First-principles data

[PBEsol ΔSCF on r2SCAN+rVV10 geometries] bare monoclinic-phase HfO2 (-111) substrate, surface Hf atom (bonded to 6 O, and to S of the adsorbate; 1.1 Å below the adsorbate-free surface's top heavy atom) beside intact adsorbed H2S, adsorbate coverage of 0.76 per nm² (remark: its lab check passed, but had no case like this; at best metastable, as a reacted form is lower; less sure for a transition metal in a compound): XPS chemical shift of Hf 4f7/2 from the substrate component = 0.21 eV